Calculated properties

| Crystal | Space group | Functional | Result |
|---|---|---|---|
| Cs2RbWF6 | Fm-3m, cubic | r²SCAN+U | effective density of states in the valence band at 300 K 3.6e+21 per cm³; energy offset ΔE to the next same-spin valence band 0.00 eV |
| LiIn2CrF6 | Fm-3m, cubic | r²SCAN+U | effective density of states in the valence band at 300 K 8.5e+19 per cm³; energy offset ΔE to the next same-spin valence band 0.19 eV; energy spacing ΔE between the α- and β-spin valence-band tops 0.13 eV |
| Ac2NbVO6 | R-3, rhombohedral | r²SCAN+U | effective density of states in the valence band at 300 K 2.4e+20 per cm³; energy spacing ΔE between the α- and β-spin valence-band tops 0.59 eV |
| Li2MnBr6 | R-3, rhombohedral | r²SCAN+U+rVV10 | effective density of states in the valence band at 300 K 3.2e+19 per cm³; energy offset ΔE to the next same-spin valence band 0.06 eV; energy spacing ΔE between the α- and β-spin valence-band tops 0.14 eV |
| K4Cr2O7 | C2, monoclinic | r²SCAN+U | effective density of states in the valence band at 300 K 2.1e+20 per cm³; energy offset ΔE to the next same-spin valence band 0.04 eV; energy spacing ΔE between the α- and β-spin valence-band tops 2.23 eV |
| C12H16FeN2O8 | P-1, triclinic | r²SCAN+rVV10 | effective density of states in the valence band at 300 K 1e+21 per cm³; energy offset ΔE to the next same-spin valence band 2.67 eV; energy spacing ΔE between the α- and β-spin valence-band tops 1.12 eV |
| ZnCoPuO6 | P-31c, trigonal | r²SCAN+U | effective density of states in the valence band at 300 K 1e+21 per cm³; energy offset ΔE to the next same-spin valence band 0.00 eV; energy spacing ΔE between the α- and β-spin valence-band tops 0.00 eV |
| BaSrAmSbO6 | P-1, triclinic | r²SCAN | effective density of states in the valence band at 300 K 7.9e+19 per cm³; energy offset ΔE to the next same-spin valence band 0.02 eV; energy spacing ΔE between the α- and β-spin valence-band tops 2.58 eV |